Relaxed structures from a DFT study of Mn on Al's site at the Al core of the 90° Shockley partial in AlAs (F-43m)

They can include metastable forms and reference structures, such as a clean host or a free molecule. Learned potentials proposed many of the starting structures, and made any amorphous part.

The defect in the dipole's cell (Al287As288Mn, net moment 4 μB), relaxed in r2SCAN:
576
Lattice="19.6482 -19.728 0.0167 22.0094 19.728 -0.0284 0 0 16.0645" pbc="T T T"
As 20.449 -16.857 0.023
Al 22.744 -16.022 0.029
As 15.683 -13.567 0.021
As 22.637 -13.563 0.019
Al 18.007 -12.742 0.021
Al 24.921 -12.695 0.01
As 10.991 -10.281 0.03
As 17.98 -10.278 0.015
As 24.897 -10.25 0.007
Al 20.301 -9.454 0.012
Al 13.326 -9.444 0.009
As 20.339 -6.992 0.008
As 27.221 -7.002 0.005
Al 15.719 -6.156 0.004
Al 22.657 -6.161 0.005
Al 29.53 -6.22 0.021
Al 8.645 -6.11 0.025
As 29.58 -3.77 0.013
As 36.278 -3.782 -0.001
As 22.781 -3.7 0.002
As 8.589 -3.629 0.029
Al 3.838 -2.866 0.023
Al 18.199 -2.878 -0.003
Al 25.102 -2.861 -0.005
As 18.526 -0.431 -0.005
Al 1.132 0.417 0.028
As 35.478 2.825 0.016
As 7.644 2.905 0.002
As 21.174 2.869 -0.006
Al 23.512 3.708 -0.004
Al 37.798 3.697 -0.002
As 30.648 6.1 0.038
As 16.72 6.159 -0.001
As 23.631 6.17 0.001
Al 19.024 6.98 -0.003
Al 25.965 6.988 0.008
Al 32.986 6.953 0.011
As 12.16 9.434 -0.009
As 19.06 9.438 0.004
As 26.008 9.457 0.005
Al 14.463 10.23 0.024
Al 21.363 10.274 -0.002
Al 28.339 10.283 0.017
As 21.331 12.736 -0.006
As 28.328 12.761 0.003
Al 16.721 13.5 -0.001
Al 23.64 13.563 -0.006
As 23.535 16.025 -0.015
Al 18.887 16.832 -0.014
As 3.483 -0.417 0.094
Al 8.096 0.472 0.074
Al 30.625 3.608 0.088
As 14.433 12.672 0.065
Al 31.882 -3.007 0.188
As 32.361 -0.618 0.626
As 34.761 -0.574 1.823
As 12.268 -3.623 1.914
As 28.796 -0.472 1.949
As 15 -0.39 1.947
Al 11.134 0.67 1.885
As 16.988 -16.851 2.024
Al 19.297 -16.021 2.03
As 19.18 -13.563 2.026
As 26.069 -13.512 2.004
Al 14.478 -12.777 2.03
Al 21.487 -12.738 2.026
As 14.477 -10.292 2.023
As 21.454 -10.28 2.018
As 28.34 -10.26 2.004
Al 16.813 -9.459 2.024
Al 30.659 -9.51 2.012
Al 9.827 -9.42 2.041
Al 23.758 -9.446 2.018
As 30.649 -7.081 2.014
As 16.857 -6.989 2.023
As 23.787 -6.992 2.012
As 9.843 -6.923 2.035
Al 19.194 -6.167 2.017
Al 26.096 -6.179 2.009
Al 12.196 -6.106 1.976
As 5.065 -3.662 2.037
As 19.32 -3.705 2.016
As 26.187 -3.721 2.003
Al 35.154 -2.988 2.018
Al 21.659 -2.866 2.006
Al 28.495 -2.931 2.01
Al 14.684 -2.825 1.991
As 21.971 -0.414 1.995
Al 17.359 0.406 1.97
Al 24.32 0.428 1.956
Al 39.35 0.424 1.984
As 4.244 2.872 2.016
As 17.711 2.856 1.989
As 24.674 2.876 1.998
As 10.926 3.049 1.99
Al 34.202 3.564 2.026
Al 20.03 3.692 1.996
Al 27.048 3.676 2.006
Al 6.493 3.775 1.995
Al 13.265 3.786 1.982
As 27.133 6.148 2.014
As 34.149 6.067 2.01
As 13.283 6.222 2.011
As 20.161 6.153 2.005
Al 29.483 6.947 2.048
Al 8.711 7.035 1.973
Al 15.598 6.982 2.01
Al 22.475 6.992 2.007
As 15.611 9.425 2.026
As 29.514 9.437 2.025
As 22.522 9.457 2.008
Al 17.908 10.251 2.012
Al 24.842 10.287 2.01
As 17.873 12.705 2.011
As 24.825 12.756 2.005
Al 20.164 13.546 2.003
Al 27.148 13.594 2.011
As 20.054 16.003 1.99
Al 22.34 16.845 1.99
As 22.025 19.301 1.996
Al 32.938 -6.282 2.11
Al 7.393 -2.792 2.067
Al 4.701 0.434 2.062
As 31.763 2.765 2.139
As 32.897 -3.849 2.221
As 7.128 -0.326 2.182
Al 31.05 0.39 2.407
As 11.799 -0.458 3.902
Al 27.684 0.411 3.912
Al 35.812 0.405 3.874
As 20.455 -16.857 4.036
Al 22.75 -16.024 4.045
As 15.685 -13.573 4.032
As 22.635 -13.569 4.033
Al 18.009 -12.747 4.032
Al 24.928 -12.733 4.031
As 10.992 -10.289 4.042
As 17.984 -10.285 4.026
As 24.888 -10.285 4.024
Al 20.304 -9.459 4.025
Al 27.188 -9.481 4.016
Al 13.319 -9.425 4.027
As 20.345 -6.999 4.019
As 27.187 -7.045 4.018
As 13.344 -6.935 4.013
Al 29.505 -6.33 4.02
Al 22.66 -6.163 4.018
Al 15.7 -6.136 4.027
Al 8.682 -6.042 4.05
As 29.494 -3.914 4.001
As 36.297 -3.768 4.034
As 15.795 -3.666 4.03
As 22.782 -3.705 4.01
Al 3.814 -2.874 4.035
Al 11.166 -2.851 3.973
Al 18.172 -2.86 4.017
Al 25.1 -2.877 4.007
As 3.493 -0.418 4.022
As 18.462 -0.407 4.016
As 25.377 -0.421 3.985
As 38.188 -0.424 3.955
Al 1.159 0.42 4.008
Al 14.105 0.41 4.046
Al 20.833 0.42 4.004
As 28.204 2.836 4.034
As 35.469 2.849 4.014
As 14.314 2.872 3.99
As 21.174 2.87 4.002
As 7.551 3.027 4.035
Al 16.62 3.69 4.008
Al 23.513 3.705 4.002
Al 37.803 3.693 3.998
Al 9.824 3.856 4.05
As 16.716 6.147 4.018
As 23.635 6.17 4.011
As 9.849 6.28 3.99
Al 32.99 6.944 4.023
Al 12.159 7.032 4.018
Al 19.022 6.972 4.014
Al 25.969 6.993 4.017
As 19.056 9.429 4.016
As 12.154 9.463 4.019
As 26.019 9.467 4.017
Al 14.47 10.218 4.04
Al 21.359 10.267 4.016
Al 28.351 10.304 4.026
As 21.326 12.728 4.01
As 28.359 12.794 4.017
Al 16.729 13.508 4.026
Al 23.632 13.556 4.01
As 23.52 16.016 4
Al 18.899 16.849 3.992
As 8.7 -3.522 4.063
Al 30.624 3.609 4.136
As 30.646 6.097 4.079
As 14.454 12.651 4.074
Al 31.713 -3.041 4.229
Al 8.044 0.638 4.327
As 31.197 -0.624 4.749
Al 10.331 0.632 5.509
As 28.893 -0.612 5.781
As 34.857 -0.476 5.912
As 16.972 -16.857 6.038
Al 19.288 -16.03 6.044
As 19.174 -13.571 6.042
Al 14.517 -12.737 6.041
Al 21.483 -12.745 6.043
As 14.497 -10.266 6.031
As 21.449 -10.286 6.036
As 28.337 -10.252 6.031
Al 16.83 -9.451 6.032
Al 23.753 -9.453 6.03
Al 30.652 -9.489 6.046
As 16.873 -6.988 6.021
As 23.779 -7.001 6.028
Al 19.205 -6.164 6.023
Al 26.088 -6.202 6.027
Al 12.193 -6.093 6.041
As 26.163 -3.753 6.022
As 5.013 -3.711 6.04
As 19.336 -3.704 6.011
Al 28.477 -3.03 6.001
Al 21.672 -2.864 6.017
Al 35.144 -2.94 6.024
As 21.991 -0.413 5.999
Al 24.323 0.439 6.001
Al 39.351 0.418 5.961
As 4.213 2.873 6.049
As 17.736 2.86 6.018
As 24.662 2.886 6.016
As 10.98 2.961 5.982
Al 20.052 3.693 6.015
Al 27.024 3.697 6.019
Al 34.286 3.684 6.049
Al 13.269 3.752 6.006
As 13.29 6.196 6.01
As 20.166 6.156 6.022
As 27.126 6.162 6.03
As 34.2 6.151 6.031
Al 8.704 7.039 6.011
Al 15.598 6.98 6.029
Al 22.481 6.987 6.021
As 15.614 9.423 6.045
As 22.518 9.449 6.023
As 29.509 9.452 6.039
Al 17.914 10.242 6.025
Al 24.836 10.27 6.025
As 17.885 12.692 6.023
As 24.805 12.733 6.019
Al 20.169 13.552 6.018
Al 27.123 13.559 6.021
As 20.059 16.013 6.003
Al 22.347 16.853 6.009
As 22.057 19.314 5.996
As 26.06 -13.514 6.057
Al 9.829 -9.424 6.051
As 30.647 -7.054 6.051
As 9.843 -6.929 6.052
Al 32.952 -6.292 6.095
As 12.252 -3.602 6.054
Al 7.32 -2.824 6.058
Al 14.668 -2.811 6.061
As 6.756 -0.42 6.136
Al 4.484 0.413 6.089
Al 17.363 0.413 6.064
Al 6.473 3.768 6.068
Al 29.472 6.971 6.062
As 32.922 -3.855 6.162
As 14.979 -0.36 6.182
As 31.951 2.824 6.156
Al 32.625 0.439 6.425
As 10.202 -0.421 7.754
As 25.544 -0.412 7.948
Al 27.939 0.414 7.924
Al 35.981 0.387 7.894
As 17.985 -10.281 8.044
As 24.899 -10.243 8.043
Al 20.306 -9.453 8.043
Al 13.328 -9.446 8.043
Al 27.205 -9.433 8.036
As 13.374 -6.971 8.024
As 20.346 -6.99 8.036
As 27.231 -6.983 8.039
Al 15.724 -6.165 8.032
Al 22.664 -6.156 8.036
As 36.294 -3.795 8.017
As 15.857 -3.707 8.02
As 22.795 -3.692 8.027
As 29.611 -3.738 8.048
Al 18.216 -2.876 8.027
Al 25.12 -2.859 8.026
Al 10.84 -2.806 7.963
As 18.583 -0.433 8.006
As 38.297 -0.434 7.993
Al 20.899 0.422 8.009
As 35.484 2.824 8.046
As 7.628 2.879 8.035
As 21.191 2.875 8.025
As 28.239 2.858 8.004
As 14.405 3.019 8.024
Al 23.522 3.711 8.029
Al 37.808 3.698 8.03
Al 9.874 3.789 7.99
Al 16.691 3.762 8.03
As 9.851 6.228 8.001
As 16.754 6.202 8.038
As 23.633 6.17 8.033
Al 12.159 7 8.019
Al 19.052 7.006 8.033
Al 25.965 6.981 8.042
Al 32.99 6.958 8.041
As 12.156 9.436 8.025
As 26.001 9.446 8.038
As 19.069 9.457 8.038
Al 21.371 10.282 8.033
Al 28.329 10.267 8.049
As 21.33 12.741 8.03
As 28.303 12.734 8.036
Al 16.73 13.487 8.026
Al 23.638 13.562 8.03
As 23.524 16.021 8.023
Al 18.901 16.829 8.014
As 20.438 -16.859 8.06
Al 22.73 -16.022 8.067
As 15.687 -13.567 8.053
As 22.634 -13.561 8.055
Al 18.012 -12.744 8.052
Al 24.918 -12.691 8.051
As 10.992 -10.279 8.063
Al 29.545 -6.202 8.053
Al 8.613 -6.143 8.062
As 8.523 -3.683 8.068
Al 3.822 -2.871 8.06
As 3.464 -0.422 8.137
Al 1.127 0.415 8.074
Al 7.919 0.404 8.114
Al 30.64 3.624 8.116
As 30.651 6.109 8.066
Al 14.464 10.221 8.054
As 14.44 12.662 8.089
Al 31.937 -3.022 8.229
Al 13.966 0.623 8.267
As 32.503 -0.615 8.704
Al 11.655 0.623 9.414
As 34.783 -0.62 9.783
As 12.268 -3.588 9.906
As 26.066 -13.523 10.039
As 28.335 -10.257 10.036
Al 30.65 -9.503 10.043
As 16.867 -6.998 10.047
As 23.792 -6.983 10.045
Al 19.201 -6.167 10.046
Al 26.102 -6.166 10.045
Al 12.198 -6.077 9.997
As 19.34 -3.704 10.042
As 26.204 -3.707 10.037
Al 35.161 -3.05 10.041
Al 21.679 -2.86 10.034
Al 14.714 -2.832 10.008
As 28.856 -0.459 9.988
As 15.283 -0.436 10.034
As 22.029 -0.41 10.012
Al 17.553 0.407 10.042
Al 24.385 0.425 9.978
Al 39.342 0.426 10.027
As 10.972 2.946 9.976
As 17.767 2.868 10.034
As 24.69 2.877 10.028
Al 20.07 3.706 10.04
Al 27.063 3.669 10.044
Al 6.486 3.758 10.015
Al 13.24 3.809 10.011
As 27.14 6.143 10.045
As 34.153 6.075 10.041
As 13.298 6.241 10.038
As 20.178 6.165 10.041
Al 8.706 7.036 10
Al 15.608 6.996 10.045
Al 22.488 6.998 10.044
As 22.524 9.46 10.043
Al 17.913 10.259 10.048
Al 24.843 10.284 10.045
As 17.874 12.712 10.049
As 24.817 12.75 10.041
Al 20.165 13.549 10.039
Al 27.138 13.583 10.047
As 20.051 16.007 10.029
Al 22.338 16.848 10.031
As 16.987 -16.85 10.062
Al 19.297 -16.02 10.07
As 19.179 -13.563 10.062
Al 14.481 -12.775 10.062
Al 21.487 -12.736 10.062
As 14.481 -10.292 10.056
As 21.455 -10.276 10.052
Al 16.819 -9.465 10.052
Al 9.832 -9.415 10.074
Al 23.759 -9.439 10.053
As 30.642 -7.074 10.05
As 9.849 -6.92 10.063
Al 32.943 -6.315 10.138
As 5.043 -3.679 10.073
Al 28.518 -2.915 10.054
Al 7.364 -2.806 10.109
Al 4.659 0.423 10.123
As 4.23 2.867 10.052
Al 34.198 3.576 10.053
Al 29.488 6.95 10.082
As 15.616 9.437 10.061
As 29.517 9.439 10.057
As 22.023 19.304 10.05
As 31.769 2.784 10.165
As 32.909 -3.89 10.256
As 7.036 -0.354 10.257
Al 31.133 0.394 10.446
As 11.827 -0.399 11.711
Al 35.735 0.404 11.941
Al 27.189 -9.474 12.049
As 13.346 -6.928 12.032
Al 15.71 -6.151 12.049
As 15.822 -3.692 12.04
As 22.789 -3.698 12.044
Al 18.196 -2.863 12.044
Al 25.11 -2.868 12.046
Al 11.209 -2.771 11.971
As 25.413 -0.416 12.024
As 38.128 -0.426 11.97
Al 14.135 0.379 12.007
Al 20.921 0.419 12.047
Al 27.745 0.389 12
As 35.453 2.85 12.045
As 14.322 2.861 11.994
As 21.198 2.874 12.047
As 7.573 3.007 12.046
Al 16.619 3.688 12.031
Al 23.533 3.707 12.042
Al 37.795 3.688 12.032
Al 9.854 3.826 11.979
As 16.722 6.147 12.048
As 23.646 6.172 12.047
As 9.855 6.26 11.998
Al 12.156 7.041 12.032
Al 19.026 6.975 12.046
As 12.151 9.47 12.046
As 26.026 9.469 12.049
As 21.325 12.731 12.047
As 28.37 12.8 12.048
Al 23.632 13.558 12.046
As 23.519 16.018 12.04
Al 18.885 16.85 12.027
As 20.457 -16.856 12.077
Al 22.753 -16.024 12.08
As 15.68 -13.576 12.066
As 22.637 -13.568 12.07
Al 18.006 -12.748 12.067
Al 24.929 -12.732 12.06
As 10.994 -10.286 12.075
As 17.983 -10.285 12.061
As 24.889 -10.282 12.057
Al 20.303 -9.457 12.059
Al 13.319 -9.419 12.055
As 20.346 -6.996 12.053
As 27.189 -7.037 12.053
Al 29.503 -6.305 12.059
Al 22.661 -6.157 12.051
Al 8.694 -6.026 12.074
As 29.504 -3.888 12.05
As 36.285 -3.766 12.084
As 8.731 -3.506 12.078
Al 3.815 -2.875 12.074
As 3.501 -0.418 12.108
As 18.587 -0.421 12.083
Al 1.161 0.42 12.069
As 28.212 2.831 12.073
As 30.648 6.1 12.112
Al 32.991 6.947 12.057
Al 25.979 6.994 12.05
As 19.057 9.433 12.051
Al 14.47 10.217 12.075
Al 21.36 10.27 12.05
Al 28.358 10.309 12.058
As 14.452 12.648 12.115
Al 16.724 13.507 12.065
Al 31.739 -3.026 12.245
Al 30.622 3.612 12.172
Al 8.074 0.615 12.329
As 31.288 -0.631 12.687
Al 10.432 0.686 13.369
As 28.905 -0.58 13.911
Al 28.471 -2.982 14.047
As 34.825 -0.469 13.997
Al 24.335 0.433 14.045
Al 39.307 0.414 13.992
As 10.98 3.001 13.968
Al 20.038 3.691 14.049
Al 13.275 3.765 14.002
As 13.29 6.208 14.022
Al 8.717 7.028 14.021
As 20.05 16.017 14.038
Al 22.339 16.855 14.044
As 22.024 19.314 14.03
As 16.966 -16.858 14.071
Al 19.285 -16.031 14.079
As 19.17 -13.571 14.077
As 26.071 -13.516 14.083
Al 14.512 -12.737 14.074
Al 21.481 -12.745 14.075
As 14.494 -10.264 14.061
As 21.446 -10.286 14.069
As 28.341 -10.261 14.057
Al 23.751 -9.452 14.062
Al 30.652 -9.489 14.076
Al 9.833 -9.417 14.083
Al 16.827 -9.45 14.067
As 30.642 -7.056 14.083
As 16.869 -6.987 14.057
As 23.776 -6.999 14.061
As 9.853 -6.919 14.079
Al 32.944 -6.285 14.133
Al 19.203 -6.165 14.059
Al 26.086 -6.196 14.062
Al 12.201 -6.082 14.059
As 5.042 -3.696 14.071
As 19.334 -3.707 14.051
As 26.164 -3.748 14.061
As 12.277 -3.59 14.054
Al 21.672 -2.866 14.053
Al 35.12 -2.931 14.076
Al 7.363 -2.828 14.075
Al 14.698 -2.825 14.058
As 15.037 -0.399 14.105
As 22.007 -0.417 14.063
Al 4.562 0.421 14.149
Al 17.387 0.405 14.067
As 4.24 2.873 14.08
As 17.716 2.857 14.051
As 24.67 2.883 14.057
Al 27.031 3.696 14.058
Al 34.268 3.677 14.089
Al 6.498 3.769 14.07
As 34.196 6.147 14.064
As 20.164 6.153 14.054
As 27.129 6.163 14.065
Al 15.597 6.983 14.055
Al 22.48 6.986 14.053
Al 29.475 6.972 14.098
As 15.614 9.426 14.081
As 22.521 9.45 14.056
As 29.514 9.456 14.073
Al 17.912 10.246 14.06
Al 24.841 10.275 14.056
As 17.881 12.696 14.063
As 24.816 12.741 14.051
Al 20.164 13.555 14.052
Al 27.138 13.571 14.051
As 32.903 -3.853 14.201
As 6.877 -0.41 14.217
As 31.935 2.823 14.188
Al 32.556 0.427 14.455
As 10.665 -0.327 15.792
Al 10.944 -2.815 16.014
As 25.487 -0.414 16.022
As 38.274 -0.435 16.031
Al 27.867 0.405 15.955
Al 35.953 0.38 15.988
Mn 13.692 0.488 16.02
As 14.291 2.929 16.034
Al 9.875 3.815 15.977
As 9.863 6.243 16.031
Al 12.174 7 16.042
Al 27.204 -9.448 16.064
As 13.37 -6.968 16.052
As 15.839 -3.697 16.062
Al 20.857 0.418 16.053
As 28.222 2.85 16.05
Al 16.594 3.706 16.051
